ordered Sc0.5Al0.5N in #115, pressurized to 8 GPa / DFT-r2SCAN / calculated min. direct gap: 3.369 eV
Ag3SO4F in #215 / HISS / calculated min. direct gap: 4.761 eV